Calculated properties

## Si dangling bond (backed by three C) with Sb in place of the Si near the interface of nitrided SiO2 on the polar faces of 4H-SiC, 0.7 Å from interface 1 into the 4H-SiC, Si-face (0001) 4H-SiC in contact with nitrided SiO₂
TASK results
remark: one site in one model; one charge is only metastable; the same calculation in HSE06 missed its lab check
transition level above valence band of 4H-SiC (+2/+1): -0.78 eV
transition level above valence band of 4H-SiC (+1/0): -0.47 eV